DFT results

Calculations on Cs4TeClF (P21/m) with r²SCAN+rVV10 yield a Cs–F nearest-neighbor distance of 2.70 Å, a Cs–Cl nearest-neighbor distance of 3.41 Å and a Cs–Te nearest-neighbor distance of 3.74 Å.
With r2SCAN, we obtain for La2ScInO6 (P21/c) a Sc–O nearest-neighbor distance of 2.09 Å, an In–O nearest-neighbor distance of 2.16 Å and a La–O nearest-neighbor distance of 2.38 Å.
Calculations on Ca2SmTaO6 (Pc) with r2SCAN yield a Ta–O nearest-neighbor distance of 1.98 Å, a Ca–O nearest-neighbor distance of 2.25 Å and a Sm–O nearest-neighbor distance of 2.29 Å.
With r2SCAN, we obtain for Sc4TiCo5 (P4/mmm) a Ti–Co nearest-neighbor distance of 2.59 Å and a Sc–Co nearest-neighbor distance of 2.68 Å.
Calculations on LaPd5In2 (Immm) with r2SCAN yield a Pd–In nearest-neighbor distance of 2.67 Å and a La–Pd nearest-neighbor distance of 2.89 Å.
Calculations on CrFeSi (Cmmm) with r2SCAN yield a nearest-neighbour spacing d(Cr–Cr) of 2.39 Å and a Fe–Si nearest-neighbor distance of 2.39 Å.
With r2SCAN, we obtain for ordered Sr0.75Ca0.25CuO2 (Pmmm) a Cu–O nearest-neighbor distance of 1.90 Å, a Ca–O nearest-neighbor distance of 2.50 Å and a Sr–O nearest-neighbor distance of 2.58 Å.
Calculations on BaCu2Si (P63/mmc) with r2SCAN yield a Cu–Si nearest-neighbor distance of 2.43 Å and a Ba–Cu nearest-neighbor distance of 3.14 Å.
Calculations on La8CoRhAu2 (P2/m) with r2SCAN yield a La–Co nearest-neighbor distance of 2.47 Å, a La–Rh nearest-neighbor distance of 2.66 Å and a La–Au nearest-neighbor distance of 3.06 Å.
Calculations on Li5SbS3I2 (Pnnm) with r2SCAN yield a Li–S nearest-neighbor distance of 2.42 Å, a Sb–S nearest-neighbor distance of 2.45 Å and a Li–I nearest-neighbor distance of 2.78 Å.
With r²SCAN+U, we obtain for PbCuVO4(OH) (Pnma) an O–H nearest-neighbor distance of 0.98 Å, a V–O nearest-neighbor distance of 1.68 Å, a Cu–O nearest-neighbor distance of 1.94 Å and a Pb–O nearest-neighbor distance of 2.47 Å.
Calculations on Sc5Cu4Zn (P4/mmm) with r2SCAN yield a Sc–Cu nearest-neighbor distance of 2.79 Å and a Sc–Zn nearest-neighbor distance of 2.87 Å.
Calculations on Hf4Nb2C3P3 (C2/c) with r2SCAN yield a Nb–C nearest-neighbor distance of 2.27 Å, a Hf–C nearest-neighbor distance of 2.30 Å and a Nb–P nearest-neighbor distance of 2.60 Å.
Calculations on Ca8Al3 (P-1) with r2SCAN yield a Ca–Al nearest-neighbor distance of 3.14 Å.
Calculations on Ca2CoAgN (P4/mmm) with r2SCAN yield a Co–N nearest-neighbor distance of 1.78 Å, a Ca–N nearest-neighbor distance of 2.53 Å and a Ca–Ag nearest-neighbor distance of 3.09 Å.
Calculations on Rh3Sn4 (C2/m) with r2SCAN yield a Rh–Sn nearest-neighbor distance of 2.65 Å.
Calculations on CaSn3S4 (Pm) with r²SCAN+rVV10 yield a Sn–S nearest-neighbor distance of 2.60 Å and a Ca–S nearest-neighbor distance of 2.78 Å.
With r2SCAN, we obtain for YZrNi2 (Amm2) a nearest-neighbour spacing d(Ni–Ni) of 2.60 Å, a Zr–Ni nearest-neighbor distance of 2.66 Å and an Y–Ni nearest-neighbor distance of 2.73 Å.
Calculations on TaFeCoGa (F-43m) with r2SCAN yield a Co–Ga nearest-neighbor distance of 2.57 Å, a Fe–Ga nearest-neighbor distance of 2.57 Å and a Ta–Fe nearest-neighbor distance of 2.57 Å.
Calculations on FeSe (P2/c) with r²SCAN+rVV10 yield a Fe–Se nearest-neighbor distance of 2.42 Å.
Calculations on K4Ce3AgS8 (R-3m) with r²SCAN+rVV10 yield a Ce–S nearest-neighbor distance of 2.76 Å, an Ag–S nearest-neighbor distance of 2.86 Å and a K–S nearest-neighbor distance of 3.13 Å.
Calculations on Rb2CdNiF6 (Fm-3m) with r²SCAN+U yield a Ni–F nearest-neighbor distance of 2.02 Å, a Cd–F nearest-neighbor distance of 2.22 Å and a Rb–F nearest-neighbor distance of 3.00 Å.
With r2SCAN, we obtain for Pt12AgZn3 (P4/mmm) a nearest-neighbour spacing d(Pt–Pt) of 2.74 Å, a Pt–Zn nearest-neighbor distance of 2.74 Å and a Pt–Ag nearest-neighbor distance of 2.77 Å.
Calculations on C6H6AgNO2 (P21/c) with r²SCAN+rVV10 yield a C–H nearest-neighbor distance of 1.09 Å, a C–N nearest-neighbor distance of 1.16 Å, a C–O nearest-neighbor distance of 1.25 Å, a nearest-neighbour spacing d(C–C) of 1.40 Å and an Ag–N nearest-neighbor distance of 2.12 Å.